Computed values

KNbO₂ (space group P2₁/m, monoclinic) by r2SCAN+rVV10 → elongation of the Wulff shape 1.07, equilibrium morphology flatness 1.39, surface area fraction of the dominant form on the equilibrium crystal shape 37 %, area-averaged γ of the equilibrium crystal shape (ECS) 0.78 J/m², E_form (5 nm NP) -2.183 eV/atom, sphericity of the Wulff shape 0.85
hcp aluminium (space group P6₃/mmc, hexagonal) by r2SCAN → elongation of the Wulff shape 1.03, equilibrium morphology flatness 1, surface area fraction of the dominant form on the equilibrium crystal shape 37 %, area-averaged γ of the equilibrium crystal shape (ECS) 0.89 J/m², E_form (5 nm NP) 0.154 eV/atom, sphericity of the Wulff shape 0.93; vs experiment: Al (fcc, Fm-3m): mean surface energy 1.169 J/m² (polycrystal, ultrasonic measurement)
CuOsO₄ (space group I4₁md, tetragonal) by r2SCAN (remark: with most of the surface rearranged) → elongation of the Wulff shape 1, equilibrium morphology flatness 1.07, area-averaged γ of the equilibrium crystal shape (ECS) 0.83 J/m², E_form (5 nm NP) -0.881 eV/atom, sphericity of the Wulff shape 0.96
KC₂HO₂N₁₀·H₂O (space group P2₁/c, monoclinic) by r2SCAN → elongation of the Wulff shape 1.92, equilibrium morphology flatness 2.82, area-averaged γ of the equilibrium crystal shape (ECS) 0.14 J/m², E_form (5 nm NP) -0.090 eV/atom, sphericity of the Wulff shape 0.62